Calculated properties

DD-RSH-CAM run on zinc-blende boron phosphide, interstitial gold (remark: a lower state may be missing; spin-orbit coupling matters here, and is left out; less sure for a partly filled d or f shell; a charge may not be stable; this method missed its lab check) finished: (1+/0) level relative to the valence band maximum = 1.42 eV, (1+/0) level's depth below the conduction band minimum = 0.53 eV
HSE06 hybrid DFT run on aluminum nitride, defect pair of a nitrogen-site vacancy and a gallium-for-aluminum substitution, net spin 0 μB at charge -1 and 1 μB at charge -2, in a metastable form at charge -1 finished: (1-/2-) level relative to the valence band maximum = 5.17 eV, (1-/2-) level's depth below the conduction band minimum = 0.42 eV
HISS run on zinc-blende GaAs [F-43m], Nb on Ga's site, net spin 1 μB at charge +1 and 2 μB at charge 0 (remark: this method missed its lab check) finished: (1+/0) level relative to the valence band maximum = 0.26 eV, (1+/0) level's depth below the conduction band minimum = 1.46 eV
r²SCAN+rVV10 with HSE06 band edges run on rock-salt PbSe [Fm-3m], interstitial Cr (remark: a lower state may be missing; spin-orbit coupling matters here, and is left out; less sure for a partly filled d or f shell; a charge may not be stable; this method missed its lab check) finished: (2+/1+) level relative to the valence band maximum = 0.19 eV, (2+/1+) level's depth below the conduction band minimum = 0.53 eV
HISS run on 4H-silicon carbide, defect pair of interstitial oxygen and interstitial carbon, net spin 1 μB at charge +1 and 0 μB at charge 0 (remark: this method missed its lab check) finished: (1+/0) level relative to the valence band maximum = 2.38 eV, (1+/0) level's depth below the conduction band minimum = 1.30 eV
r2SCAN meta-GGA run on monoclinic hafnium oxide [P21/c], defect pair of an yttrium-for-hafnium substitution and a nitrogen-for-oxygen substitution, in its lowest form at each charge (remark: one charge would lose its carrier to a band; not checked against measurements) finished: (4+/3+) level relative to the valence band maximum = -0.02 eV, dε(+4/+3)/dP, referenced to the VBM = -18 meV/GPa, pressure coefficient of the (+4/+3) transition level relative to the conduction band, as depth below the CBM = 24 meV/GPa
DD-r²SCAN run on diamond (carbon), substitutional magnesium, net spin 1 μB at charge -1 and 0 μB at charge -2 finished: (1-/2-) level relative to the valence band maximum = 3.07 eV, (1-/2-) level's depth below the conduction band minimum = 2.51 eV
HSE06 hybrid DFT run on ordered In0.5Al0.5P [P-4m2], magnesium-for-indium substitution (remark: may be too deep; not checked against measurements) finished: (0/1-) level relative to the valence band maximum = 0.21 eV, (0/1-) level's depth below the conduction band minimum = 2.06 eV
HISS run on bixbyite indium oxide, magnesium-for-indium substitution, on the In site with 6 O neighbours at a mean 2.19 Å, net spin 2 μB at charge +1 and 1 μB at charge 0 (remark: the same atoms are lower as another defect; the host itself traps this carrier about as well; this method missed its lab check) finished: (1+/0) level relative to the valence band maximum = 0.84 eV, (1+/0) level's depth below the conduction band minimum = 2.70 eV
HSE06 hybrid DFT run on theta-Al2O3 [C2/m], N on O's site next to N on O's site, in its lowest form at each charge (remark: its two charges lie on unlike sites or axes; not checked against measurements) finished: (2+/0) level relative to the valence band maximum = 1.55 eV, dε(+2/0)/dP, referenced to the VBM = -10 meV/GPa, pressure coefficient of the (+2/0) transition level relative to the conduction band, as depth below the CBM = 55 meV/GPa
r2SCAN meta-GGA run on W atom inserted into amorphous LaAlO3, mean over cells' lowest sites (remark: not checked against measurements; a learned potential made the glass) finished: (6+/5+) level relative to the valence band maximum = 1.79 eV, (5+/4+) level relative to the valence band maximum = 1.87 eV, (4+/3+) level relative to the valence band maximum = 2.43 eV, (3+/2+) level relative to the valence band maximum = 2.86 eV, (2+/1+) level relative to the valence band maximum = 3.18 eV, (1+/0) level relative to the valence band maximum = 3.29 eV
r2SCAN meta-GGA run on an extra Ir atom in amorphous Na2Si2O5, mean over cells' lowest sites (remark: not checked against measurements; a learned potential made the glass) finished: (3+/2+) level relative to the valence band maximum = 0.56 eV, (2+/1+) level relative to the valence band maximum = 2.18 eV, (1+/0) level relative to the valence band maximum = 2.46 eV, (0/1-) level relative to the valence band maximum = 3.02 eV
HSE06 on r²SCAN geometries run on Co atom inserted into amorphous Sc2O3, mean over cells' lowest sites (remark: not checked against measurements; a learned potential made the glass) finished: (3+/2+) level relative to the valence band maximum = 1.64 eV, (2+/1+) level relative to the valence band maximum = 3.47 eV, (1+/0) level relative to the valence band maximum = 4.31 eV
HSE06 hybrid DFT run on B-Nb2O5 [C2/c], As on Nb's site (remark: the carriers may be the host's own; a charge may not be stable; the host's gap is unsure) finished: (4+/2+) level relative to the valence band maximum = 1.02 eV, (4+/2+) level's depth below the conduction band minimum = 3.06 eV, (2+/0) level relative to the valence band maximum = 1.29 eV, (2+/0) level's depth below the conduction band minimum = 2.79 eV
rev-vdW-DF2 run on Hf substitution at Mo paired with a neighbouring H adatom, free-standing 2D 2H-MoSe2 (remark: the same atoms are lower as another defect; such values missed their lab check) finished: (0/1-) level relative to the valence band maximum = 0.50 eV, (0/1-) level's depth below the conduction band minimum = 0.99 eV, ε(0/-1) − E_vac = -5.03 eV
r²SCAN+rVV10 run on Cr adsorbed on free-standing monolayer 1T-SnS2 (remark: at one charge the adatom has sunk in, nearly as a split interstitial; such values missed their lab check) finished: (2+/1+) level relative to the valence band maximum = -0.06 eV, (2+/1+) level's depth below the conduction band minimum = 2.02 eV, ε(+2/+1) − E_vac = -7.18 eV
HISS run on beta-silicon nitride, interstitial tantalum, net spin 3 μB at charge +2 and 2 μB at charge +1 (remark: this method missed its lab check) finished: (2+/1+) level relative to the valence band maximum = 3.79 eV, (2+/1+) level's depth below the conduction band minimum = 2.84 eV
r²SCAN with HSE06 band edges run on magnesium aluminate spinel [Fd-3m], vanadium-for-magnesium substitution (remark: less sure for a partly filled d or f shell; a charge may not be stable; the host's gap may be too narrow; this method missed its lab check) finished: (0/1-) level relative to the valence band maximum = 7.17 eV, (0/1-) level's depth below the conduction band minimum = 0.01 eV
r²SCAN with HSE06 band edges run on tetragonal barium titanate [P4mm], lithium-for-barium substitution (remark: the perfect host is probably unstable at 0 K; the host's gap is unsure; the carriers probably lie mostly on the host's atoms; this method missed its lab check) finished: (1+/1-) level relative to the valence band maximum = 0.50 eV, (1+/1-) level's depth below the conduction band minimum = 2.81 eV
G0W0 from r²SCAN + r²SCAN relaxation energies run on CuAu-ordered GaAlAs2 [P-4m2], interstitial B, an ordered alloy (remark: a lower state may be missing; a charge may not be stable; not converged with the cell's size; not checked against measurements) finished: (1+/0) level relative to the valence band maximum = 1.25 eV, (0/1-) level relative to the valence band maximum = 1.38 eV
DD-PBE0 on r²SCAN geometries run on Ag atom inserted into amorphous InGaZnO4, mean over cells' lowest sites (remark: not checked against measurements; a learned potential made the glass) finished: (2+/1+) level relative to the valence band maximum = 1.33 eV
DD-RSH-CAM run on rutile magnesium fluoride [P42/mnm], bismuth-for-magnesium substitution (remark: spin-orbit coupling matters here, and is left out; an unsure finite-size correction; the host's gap may be too wide) finished: (4-/5-) level relative to the valence band maximum = 13.63 eV, (4-/5-) level's depth below the conduction band minimum = 0.58 eV
HSE06 + a hydrogenic model with r²SCAN's band mass run on galena (lead sulfide) [Fm-3m], arsenic-for-lead substitution (remark: spin-orbit coupling matters here, and is left out; this method missed its lab check) finished: (1+/0) level relative to the valence band maximum = 0.80 eV, (1+/0) level's depth below the conduction band minimum = 0.00 eV
r²SCAN+rVV10 with HSE06 band edges run on ordered Mg0.5Zn0.5Se [P-4m2], tantalum-for-zinc substitution, an ordered alloy (remark: spin-orbit coupling matters here, and is left out; less sure for a partly filled d or f shell; a charge may not be stable; the host's gap may be too narrow) finished: (1+/0) level relative to the valence band maximum = 2.75 eV, (1+/0) level's depth below the conduction band minimum = 0.19 eV, (0/1-) level relative to the valence band maximum = 2.85 eV, (0/1-) level's depth below the conduction band minimum = 0.10 eV